Compound; Symmetry; Case; Theory; Result
SrNiSn₄; No. 63; -; DFT (r2SCAN); "mean surface energy of the equilibrium morphology 0.46 J/m2; fraction of the Wulff shape covered by the predominant {hkl} family 31 %; equilibrium crystal shape (ECS) flatness 1.142; particle elongation (Gibbs–Wulff construction) 1.18; particle sphericity from the Wulff construction 0.93; 5 nm particle formation energy -0.213 eV atom⁻¹"
Y₃Ag; No. 62; -; DFT (r2SCAN); "particle elongation (Gibbs–Wulff construction) 1; equilibrium crystal shape (ECS) flatness 1.037; fraction of the Wulff shape covered by the predominant {hkl} family 18 %; mean surface energy of the equilibrium morphology 1.12 J/m2; 5 nm particle formation energy 0.118 eV atom⁻¹; particle sphericity from the Wulff construction 0.97"
Cu2CrS4; P-42m; -; r²SCAN+rVV10; "G-modulus 19 GPa; Young's modulus 47 GPa"
PtICl; P-1; (10-1) surface; r²SCAN+rVV10; surface energy σ 0.15 J/m2
CuAl3P2Se2; P-4m2; -; r²SCAN+rVV10; "ρ_calc 3.63 g/cc; decomposition energy (negative if stable) 6 meV per atom; atomisation energy per atom 4.21 eV atom⁻¹"
K₂CaPbO₄; No. 13; -; r²SCAN+rVV10; volume per atom 15.5 A^3/atom
HfVO4; C2/m; (001) surface; DFT (r2SCAN); ionisation energy 5.62 eV
Heusler Co₂TiGe; -; -; DFT (r2SCAN); "ρ_calc 8.10 g/cc; decomposition energy (negative if stable) -50 meV per atom; atomisation energy per atom 5.01 eV atom⁻¹; density of states at the Fermi level 0.20 per eV per atom"
cerium tetraboride(211) surface; No. 127; -; DFT (r2SCAN); vacuum work function 3.84 eV
Zr₂Mo₂C₃; No. 12; -; DFT (r2SCAN); "orientationally averaged coefficient of linear thermal expansion αL at 300 K from fully quasiharmonic r²SCAN calculations 5.3 ×10⁻⁶ K⁻¹; r²SCAN fraction of the positive part of CTE(300 K) compensated by modes with γi < 0 0.00 %"
CuIn₃P₂Te₂; No. 115; -; a search for surface states (r²SCAN); "calculated in-gap extent of unoccupied surface states below the bulk CBM 0.00 eV; calculated extension of filled surface states into the gap from the valence band edge 0.00 eV; calculated portion of the bandgap spanned by surface states 0.00 eV"
Na₂AuAs; No. 63; -; DFT (r2SCAN); formation energy per atom -0.60 eV atom⁻¹